DFT results

Calculations on Sr2ZnPAs (Cmc21) with DFT-PBEsol yield a bulk modulus K of 50 GPa.
With DFT-r2SCAN, we obtain for AgInS2O8 (C2/m) a bulk modulus K of 44 GPa.
Calculations on HfTiNbN3 (P3m1) with MACE-MPA-0 (machine-learned potential) yield a bulk modulus K of 270 GPa.
With DFT-PBEsol, we obtain for Sr2CaBN3 (P4/mmm) a bulk modulus K of 76 GPa.
Calculations on Nb5W3 (P4/mmm) with PET-OMat-S (machine-learned potential) yield a bulk modulus K of 207 GPa.
With MACE-MPA-0 (machine-learned potential), we obtain for Th4CuAg3As4O4 (I-42m) a bulk modulus K of 110 GPa.
With DFT-PBEsol, we obtain for ScHfAg4 (P4/mmm) a bulk modulus K of 121 GPa.
Calculations on CsFeGaF6 (P312) with DFT-PBEsol yield a bulk modulus K of 35 GPa.